When SrMnAs (P4/nmm, No. 129) (under an applied pressure of 4.5 GPa) is calculated with DFT-HSE06 (remark: doubtful: it relaxed to a cell whose proportions differ from the given one's by over 8%), the volume is 22.3 Å³ per atom.

We ran DFT-r2SCAN on ordered In<sub>0.6</sub>Ga<sub>0.4</sub>Sb (I-4m2, No. 119) and found that its volume is 32.6 Å³ per atom.

We ran DFT-HSE06 on Li<sub>2</sub>BeSnSe<sub>4</sub> (I-4, No. 82) (under an applied pressure of 0.5 GPa) and found that its volume is 22.6 Å³ per atom.

We ran DFT-r2SCAN on LaCuP (P63/mmc) and found that its volume is 20.0 Å³ per atom.